sapphire (Al2O3) was studied in GW (G₀W₀@r2SCAN), where its calculated electronic band gap equals 9.70 eV. In the lab, it shows a band gap of 8.8 eV (α, 300 K).
MgAuIn in No. 216 was studied in r2SCAN, harmonic, where its lowest Γ-point optical phonon frequency (r2SCAN, negative if imaginary) equals 128 cm⁻¹, its largest vibrational wavenumber at the Brillouin-zone centre (r2SCAN, LO shift omitted) equals 207 cm⁻¹, its r2SCAN frequency of the softest cell-doubling mode (imaginary shown as negative) equals 50 cm⁻¹, its r2SCAN most negative phonon frequency (0 if no imaginary modes) equals 0 cm⁻¹, its r²SCAN maximum phonon frequency ω_max equals 216 cm⁻¹ and its mean vibrational frequency from the r²SCAN functional equals 130 cm⁻¹.
TbOsB2 in No. 62 was studied in r2SCAN, where its bulk modulus equals 216 GPa.
TiSb2 in No. 140 was studied in r2SCAN, with independent particles, where its Im(ñ) of the film at 365 nm equals 3.75 and its refractive index n of the film at 365 nm equals 3.61.